KAuPo in I-4m2 by r²SCAN+rVV10 => density 7.51 g/cm³, energy above competing phases 140 meV/atom, cohesive energy 2.84 eV/atom, states at Fermi level 0.11 per eV per atom
cubic Ce3Te4 in I-43d, No. 220 by a learned potential, Reuss's bound at 300 K, on a structure that the potential relaxed and DFT didn't => Reuss bulk modulus at 300 K by a learned potential 56.1 GPa
orthorhombic KPdAgAs2 in Cmcm, No. 63 by r²SCAN+rVV10 => net moment 0.00 μB per atom
cubic Cs2NaScH6 in Fm-3m, No. 225 by r2SCAN => change of the mean refractive index with pressure 26.08 10⁻³ per GPa, largest stress-optic coefficient 13.22 per TPa, largest acousto-optic figure of merit for longitudinal sound 14.84 10⁻¹⁵ s³/kg, largest Brillouin figure n⁷p²/ρv 262.3 10⁻⁹ m² s/kg
cubic Ni3Ga4Si3 in Im-3m, No. 229 by r2SCAN => energy of formation -0.11 eV per atom
orthorhombic HfGeTe4 in Cmc21, No. 36 by a calculation of effective masses (r²SCAN on HSE06+D3's structure, without spin-orbit coupling) => mean hole mass 0.49 mₑ, density-of-states mass of the electrons 0.64 mₑ, electron mass in the lightest direction 0.32 mₑ, electron mass in the heaviest direction 0.40 mₑ, electrons' distance to the next band at their edge 0.00 eV, density-of-states mass of the holes 0.59 mₑ
orthorhombic TiVMoB2 in Pmc21, No. 26 by r2SCAN => net moment 0.00 μB per atom
tetragonal RbCl3 in P4/mmm, No. 123 by r²SCAN+rVV10 => density 2.33 g/cm³, energy above competing phases 76 meV/atom, cohesive energy 2.42 eV/atom